MoPt [No. 164] | SevenNet-l3i5 (machine-learned potential) | V/N 16.0 Å3/atom
ordered Zr0.25Ti0.75O2 [No. 156] | GFN1-xTB (tight binding) | V/N 22.8 Å3/atom
VTa2NbC4 [No. 25], [100] axis strained uniaxially by -2.25% | DFT-LDA | V/N 10.2 Å3/atom
VSi [No. 38] | PET-OMat-S (machine-learned potential) | V/N 13.2 Å3/atom